With OFR2, we obtain for Bi2Zn in P-3m1 (+1.8% shear, axes [1-100] and [0001]) a mean Fermi velocity ⟨v_F⟩ of 6.966 10⁵ m/s.
With DFT (r2SCAN), we obtain for Ni2GdP2 in I4/mmm (ε = +1.6% along [100], all other strain components zero) a magnetic moment of 1.4 μ_B/atom.
Calculations on SnAg2Cu3 in Amm2 with PET-OMAD-S (machine-learned potential) yield a formation enthalpy of 0.0 eV atom⁻¹.
With DFT-PBEsol, we obtain for Au2Ni8Fe in C2/m an average Au-site bond length (12 nearest neighbors) of 2.626 angstrom.
With vdW-DF-cx, we obtain for SrZn7O8 in P3m1 an orientationally averaged effective hole mass (harmonic average) of 0.635 m0.
With vdW-DF-cx, we obtain for Zn2NiSc3 in P4/mmm a density of electronic states g(E) within roughly 0.2 eV on either side of the Fermi level of 0.758 states/eV per atom.
Calculations on Li2MgGeS4 in I-42m with hybrid DFT (HSE06) yield an average volume per atom of 21 Å^3/atom.
With DFT-PBEsol, we obtain for AgPt in R-3m (pressurized to 2.5 GPa) an average volume per atom of 15 Å^3/atom.
With DFT-PBEsol, we obtain for cadmium disulfate in P-1 an a-axis length of 5.186 angstrom, a lattice parameter b of 7.138 angstrom, a c of 8.836 angstrom, a ρ of 3.056 g cm⁻³ and a mean nearest-neighbor separation of 1.551 angstrom.
Calculations on Ag3Ni4W in I4/mmm with PET-OMat-S (machine-learned potential) yield a stiffness matrix element C44 of 80.73 GPa, a polycrystalline Poisson's ratio ν (Hill average) of 0.349, an isotropic aggregate V_P of 4.474 km s⁻¹, a polycrystalline shear wave velocity of 2.156 km s⁻¹ and a Debye temperature from elastic constants of 300.2 K.
With TM, we obtain for trimanganese silicide in Pm-3m a magnetic moment of 1.3 μ_B/atom.
With DFT-PBEsol, we obtain for ErTi3N4 in P63/mmc a ρ of 7.499 g cm⁻³, a mean nearest-neighbor separation of 2.129 angstrom, an a-axis length of 3.039 angstrom, a c of 20.32 angstrom and an average Er-site bond length (6 nearest neighbors) of 2.336 angstrom.
With optPBE-vdW, we obtain for Sn4Ir3 in R-3m an average volume per atom of 21 Å^3/atom.
Calculations on AlSiSb in P3m1 (biaxially strained by -1.5% in the (11-20) plane) with DFT-PBEsol yield an average volume per atom of 26 Å^3/atom.
Calculations on Pb5Ge4Si7 in Pm (+5.4% shear, axes [010] and [001]) with BLYP yield a density of electronic states g(E) within roughly 0.4 eV on either side of the Fermi level of 0.223 states/eV per atom.
Calculations on Zn4Cd2S5Te in P3 (in the Mg2Zn4S5Te lattice) with GW (G0W0 from r²SCAN) yield a computed E_g^dir of 2.974 eV.